Calculated properties

formula  symmetry  theory  result
Cr3SeI4Cl3  P3m1  r2SCAN+U+rVV10  electrons per atom (filled shells, Cr 3d) 4.6; band centre from the valence band top (filled shells, Cr 3d) -2.73 eV; electrons per atom (filled shells, Se 4p) 4.5; band centre from the valence band top (filled shells, Se 4p) -2.30 eV; electrons per atom (filled shells, I 5p) 5.2; band centre from the valence band top (filled shells, I 5p) -2.35 eV
monoclinic La3NiGa3  C2/m  r²SCAN  electrons per atom (filled shells, Ga 4s) 1.2; band centre from the Fermi level (filled shells, Ga 4s) -6.02 eV; electrons per atom (filled shells, Ga 4p) 2.2; band centre from the Fermi level (filled shells, Ga 4p) -1.68 eV
rhombohedral Ca2SnBr6  R-3m  r2SCAN+rVV10  electrons per atom (filled shells, Sn 5s) 2.0; band centre from the valence band top (filled shells, Sn 5s) -4.78 eV; electrons per atom (filled shells, Sn 5p) 1.4; electrons per atom (filled shells, Br 4p) 5.6; band centre from the valence band top (filled shells, Br 4p) -2.29 eV
Zn3(VO)2(PO4)4  Fmm2  r²SCAN  electrons per atom (filled shells, Zn 3d) 9.9; band centre from the valence band top (filled shells, Zn 3d) -3.90 eV; electrons per atom (filled shells, V 3d) 2.9; band centre from the valence band top (filled shells, V 3d) -3.86 eV; electrons per atom (filled shells, P 3p) 1.0; band centre from the valence band top (filled shells, P 3p) -5.14 eV
cubic Pb4P6N12S  I-43m  r²SCAN  electrons per atom (filled shells, N 2p) 4.4; band centre from the valence band top (filled shells, N 2p) -3.91 eV; electrons per atom (filled shells, S 3p) 4.7; band centre from the valence band top (filled shells, S 3p) -1.61 eV
monoclinic Cr2Ru3Ir3  Pm  r²SCAN  electrons per atom (filled shells, Cr 3d) 5.0; band centre from the Fermi level (filled shells, Cr 3d) -2.41 eV; electrons per atom (filled shells, Ru 4d) 7.2; band centre from the Fermi level (filled shells, Ru 4d) -3.19 eV; electrons per atom (filled shells, Ir 5d) 7.8; band centre from the Fermi level (filled shells, Ir 5d) -3.80 eV
La5CO4  Immm  r²SCAN  electrons per atom (filled shells, La 5d) 1.7; band centre from the Fermi level (filled shells, La 5d) -3.04 eV; electrons per atom (filled shells, La 4f) 0.2; band centre from the Fermi level (filled shells, La 4f) -2.85 eV; electrons per atom (filled shells, C 2p) 3.0; band centre from the Fermi level (filled shells, C 2p) -1.65 eV
triclinic La3CoCu  P-1  r²SCAN  electrons per atom (filled shells, Cu 3d) 9.7; band centre from the Fermi level (filled shells, Cu 3d) -3.31 eV
C10H4ClMnO4S  P-1  r2SCAN+rVV10  electrons per atom (filled shells, Mn 3d) 6.0; band centre from the valence band top (filled shells, Mn 3d) -2.29 eV; electrons per atom (filled shells, H 1s) 0.7; band centre from the valence band top (filled shells, H 1s) -6.20 eV; electrons per atom (filled shells, C 2p) 2.5; band centre from the valence band top (filled shells, C 2p) -5.49 eV
orthorhombic Tl2InI3  Immm  r2SCAN+rVV10  electrons per atom (filled shells, I 5p) 5.2; band centre from the valence band top (filled shells, I 5p) -2.32 eV
HfNi4Al3  P4/mmm  r²SCAN  electrons per atom (filled shells, Hf 5d) 3.2; band centre from the Fermi level (filled shells, Hf 5d) -3.30 eV; electrons per atom (filled shells, Ni 3d) 8.9; band centre from the Fermi level (filled shells, Ni 3d) -2.41 eV; electrons per atom (filled shells, Al 3p) 2.5; band centre from the Fermi level (filled shells, Al 3p) -4.11 eV
orthorhombic Cs2CuNbS4  Fddd  r2SCAN+rVV10  electrons per atom (filled shells, Cs 5p) 6.0; band centre from the valence band top (filled shells, Cs 5p) -7.98 eV; electrons per atom (filled shells, Cu 3d) 9.6; band centre from the valence band top (filled shells, Cu 3d) -1.80 eV; electrons per atom (filled shells, Nb 4d) 4.0; electrons per atom (filled shells, S 3p) 4.8
tetragonal ordered CdTe0.2S0.8  I-4m2  r2SCAN+rVV10  electrons per atom (filled shells, Cd 4d) 10; band centre from the valence band top (filled shells, Cd 4d) -8.18 eV; electrons per atom (filled shells, Te 5s) 1.9; band centre from the valence band top (filled shells, Te 5s) -10.65 eV; electrons per atom (filled shells, Te 5p) 5.1; band centre from the valence band top (filled shells, Te 5p) -1.82 eV
monoclinic CsRbCoI4  P2_1/m  r2SCAN+U+rVV10  electrons per atom (filled shells, Cs 5p) 6.0; band centre from the valence band top (filled shells, Cs 5p) -7.38 eV; electrons per atom (filled shells, Rb 4p) 6.0; band centre from the valence band top (filled shells, Rb 4p) -9.90 eV; electrons per atom (filled shells, Co 3d) 7.4; band centre from the valence band top (filled shells, Co 3d) -3.49 eV
monoclinic HfNbCoSi2  C2/m  r²SCAN  electrons per atom (filled shells, Hf 5d) 3.2; band centre from the Fermi level (filled shells, Hf 5d) -3.07 eV; electrons per atom (filled shells, Nb 4d) 4.4; band centre from the Fermi level (filled shells, Nb 4d) -2.37 eV; electrons per atom (filled shells, Co 3d) 8.0; band centre from the Fermi level (filled shells, Co 3d) -2.36 eV
orthorhombic TmPdAl  Pnma  r²SCAN  electrons per atom (filled shells, Tm 5d) 2.0; band centre from the Fermi level (filled shells, Tm 5d) -2.65 eV; electrons per atom (filled shells, Pd 4d) 9.2; band centre from the Fermi level (filled shells, Pd 4d) -4.03 eV; electrons per atom (filled shells, Al 3p) 2.3; band centre from the Fermi level (filled shells, Al 3p) -2.88 eV